Simulation summary

Q: What does r2SCAN give for Nd2CuZn4Ga3 [P-4m2]?
A: The density of states within about 0.4 eV of the Fermi energy is 0.836 states/eV per atom, the degree of spin polarisation around E_F is 51.59 % and the maximum spin magnetic moment on a single atom is 2.857 μ_B.